Simulation summary

1. BiLa3Se3 [C2/m, monoclinic]: HSE06 hybrid DFT lowest optical phonon at the zone centre (negative if imaginary) 28.35 cm⁻¹
2. Ba2BN2I [R-3m]: DFT-LDA calculated smallest direct gap 2.792 eV
3. Co2TaMg [P4/mmm, tetragonal], (001) biaxial strain, ε = -0.8%: DFT (PBEsol) (remark: without LO-TO splitting) top optical phonon 309 cm⁻¹
4. FeRbO6Cl [P312, trigonal]: r2SCAN meta-GGA (remark: doubtful) hole mass (harmonic mean over directions) 2.209 m_e
5. EuMg2As2 [P-3m1, trigonal]: DFT (PBEsol) (remark: without LO-TO splitting) top optical phonon 272 cm⁻¹
6. Cu2V [Immm, orthorhombic]: r2SCAN meta-GGA lowest optical phonon at the zone centre (negative if imaginary) 130.1 cm⁻¹
7. Al6PtSi2 [P-62m, hexagonal]: DFT (PBEsol) density of states within about 0.2 eV of the Fermi level 0.277 states/eV per atom
8. Zn3PI3 [Pm, monoclinic], uniaxial [100] strain of -3.6%, laterally clamped: HSE06 hybrid DFT calculated smallest direct gap 3.030 eV
9. ordered Zr0.25Ti0.75S2 [R-3m, rhombohedral], P = 6 GPa: DFT-LDA volume 17.3 Å³ per atom
10. ordered Ga0.2Al0.8N [Immm, orthorhombic]: PET-OMat-S (machine-learned potential) energy of formation -1.02 eV per atom
11. CuNa2As [Cmcm, orthorhombic]: HSE06 hybrid DFT calculated band gap 1.28 eV
12. Cu4ScMg [F-43m, cubic], [111] axis strained uniaxially by +2%: OFR2 volume 14.3 Å³ per atom
13. In3MgBa [I4mm, tetragonal]: r2SCAN meta-GGA lattice constant a 4.863 Å, lattice constant c 12.54 Å, density 5.666 g/cm³, mean distance to the nearest neighbour 3.058 Å
14. Cd3BeS2Se2 [R3m, rhombohedral], (10-10) biaxial strain, ε = +1%: r2SCAN meta-GGA lowest optical phonon at the zone centre (negative if imaginary) 29.48 cm⁻¹
15. ordered Mg0.75Zn0.25Te [P-43m, cubic]: PET-OMat-S+D3(BJ) (machine-learned potential) mean lattice thermal conductivity at 300 K 7.654 W/(m K), mean lattice thermal conductivity at 300 K with a single isotope of each element 7.875 W/(m K)
16. D022 Al3Nb: DFT (PBEsol) volume 15.6 Å³ per atom